## Nb4AuC2S (P-6m2, #187)
DFT-r2SCAN results
phonon-limited resistivity at 300 K: 46.5 μΩ cm

## BaCd2AgSi (I4mm, #107)
DFT-PBEsol results
phonon-limited resistivity at 300 K: 17.4 μΩ cm

## CaLaIrCu (Amm2, #38)
DFT-r2SCAN results
phonon-limited resistivity at 300 K: 26.6 μΩ cm

## Y3Sc3RhSi2 (P-62m)
DFT-PBEsol results
remark: doubtful
phonon-limited resistivity at 300 K: 307.0 μΩ cm

## Mg2RuZn (Imm2, #44)
DFT-r2SCAN results
phonon-limited resistivity at 300 K: 20.0 μΩ cm

## Co2HfSi2 (I4/mmm)
DFT-r2SCAN results
phonon-limited resistivity at 300 K: 12.2 μΩ cm

## Ag7Pt (Fm-3m, #225)
DFT-PBEsol results
phonon-limited resistivity at 300 K: 2.5 μΩ cm

## MgCu2-type BaPt2
DFT-r2SCAN results
remark: doubtful: two programs disagree under PBEsol
phonon-limited resistivity at 300 K: 28.1 μΩ cm

## Pt5InAs (P4/mmm)
DFT-r2SCAN results
phonon-limited resistivity at 300 K: 15.2 μΩ cm

## YZr3N4 (Cmmm, #65)
DFT-r2SCAN results
phonon-limited resistivity at 300 K: 17.8 μΩ cm

## Zr2Se (P4/nmm, #129)
DFT-PBEsol results
phonon-limited resistivity at 300 K: 83.3 μΩ cm

## HfCoP (P-62m, #189)
DFT-r2SCAN results
remark: doubtful
phonon-limited resistivity at 300 K: 161.8 μΩ cm